Computed values

silicon carbodiimide nitride (space group Aea2, #41), Ru-for-Si substitution / HSE (remark: a further charge may be stable) / highest stable charge 1 e
rhombohedral LN (space group R3c, #161), Ni-for-Nb substitution / DD-RSH-CAM (remark: a further charge may be stable; the carriers may be the host's own; a charge may not be stable; this method missed its lab check) / highest stable charge 3 e
stibnite Sb2S3 (space group Pnma), interstitial Si / HSE (remark: a further charge may be stable; a lower state may be missing; this method missed its lab check) / highest stable charge 4 e / lowest stable charge 0.00 e
rhombohedral Sb2Te3 (space group R-3m), Sr on Sb's site / HSE (remark: this method missed its lab check) / highest stable charge 0.00 e / lowest stable charge -1 e
B1 lead(II) selenide, Cl-for-Se substitution / r2SCAN+rVV10 with HSE06 band edges (remark: a further charge may be stable; this method missed its lab check) / highest stable charge 1 e / lowest stable charge 0.00 e
rhombohedral perovskite LAO, W-for-La substitution / r2SCAN with HSE06 band edges / highest stable charge 3 e
MgZn7Se8 (space group F-43m), interstitial As, an ordered alloy / DD-RSH-CAM (remark: a lower state may be missing; the guest may have taken a host atom's site; a further charge may be stable; this method missed its lab check) / highest stable charge 3 e
cubic La2O3 (space group Ia-3), interstitial Si / r2SCAN with HSE06 band edges (remark: a further charge may be stable; a lower state may be missing) / highest stable charge 4 e / lowest stable charge 3 e
zincblende zinc sulphide (space group F-43m, #216), Cr-for-Zn substitution / HSE (remark: this method missed its lab check) / highest stable charge 1 e / lowest stable charge -1 e
Al2SbAs (space group P-4m2, #115), W-for-Al substitution, an ordered alloy / r2SCAN+rVV10 with HSE06 band edges / highest stable charge 1 e / lowest stable charge 0.00 e
Ga7AlAs8 (space group F-43m, #216), Pb-for-Ga substitution, an ordered alloy, on the 4a site with 4 As neighbours at a mean 2.46 Å / HSE (remark: this method missed its lab check) / highest stable charge 1 e / lowest stable charge 0.00 e
zirconium orthosilicate (space group I41/amd, #141), Ga-for-Si substitution / HSE (remark: the carriers may be the host's own; a charge may not be stable; a further charge may be stable; not checked against measurements) / highest stable charge 1 e